BeCd2S2Te (space group I-4m2, No. 119) / HSE06 hybrid DFT / ΔE_f: -0.67 eV/atom
SrMgAu2 (space group P4/mmm) / PET-OMat-S (machine-learned potential) / elastic stiffness constant C44: 19.50 GPa / Hill-averaged Poisson ratio: 0.345 / polycrystalline P-wave velocity: 2.931 km s⁻¹ / transverse elastic wave velocity in the polycrystal: 1.427 km s⁻¹ / θ_D from elastic constants: 167.1 K
MgTiCuZn (space group F-43m), +1% biaxial strain in the (110) plane / r2SCAN meta-GGA / atomic volume: 15.3 Å³/atom
CoLa (space group R-3m, No. 166) / MS-PBEl / atomic volume: 25.5 Å³/atom
S2SnTe2Ti (space group C2, No. 5) / r2SCAN meta-GGA (remark: without LO-TO splitting) / highest optical phonon frequency at Γ: 438 cm^-1
HgMg2Te4Zn (space group P3m1, No. 156) / PBEsol+D3(BJ) / average electron effective mass: 0.09 m0
AsCuSe (space group P-3m1, No. 164) / DFT (PBEsol) / bulk modulus K: 75 GPa
BeCd2Hg2S5 (space group Imm2, No. 44) / DFT (PBEsol) / atomic volume: 22.5 Å³/atom
HfPdSc2 (space group P4/mmm, No. 123) / vdW-DF3-opt2 / atomic volume: 19.9 Å³/atom
RbAgTe (space group P-6m2) / DFT (PBEsol) / calculated E_g (direct): 0.477 eV
BeS4TeZn4 (space group R3m, No. 160), [11-20] axis strained uniaxially by -2.4% / DFT (PBEsol) / lowest zone-centre optic mode frequency (negative when imaginary): 34.09 cm^-1
ordered Mg0.5Zn0.5O (space group P-6m2, No. 187), at 4.5 GPa / DFT (PBEsol) / a-axis length: 3.442 Å / c-axis length: 4.238 Å / density ρ: 4.647 g/cm3 / average nearest-neighbor distance: 1.987 Å / shortest O–neighbor distance in the first coordination shell: 1.987 Å / maximum first-shell bond length around oxygen: 2.119 Å
Ga4TeS3 (space group P3m1) / r2SCAN+rVV10 / directional harmonic mean hole mass ⟨1/m_h*⟩⁻¹: 0.262 m0
Cd3MgSSeTe2 (space group Pm, No. 6) / r2SCAN meta-GGA / average electron effective mass: 0.14 m0
NiPd4 (space group Immm, No. 71), cell parameters taken from Rh4Ni / r2SCAN meta-GGA / magnetic moment per atom: 0.48 μ_B/atom
Cd3Zn2Se3STe (space group Cm) / HSE06 hybrid DFT / shortest Cd–neighbor distance in the first coordination shell: 2.559 Å / maximum first-shell bond length around cadmium: 2.808 Å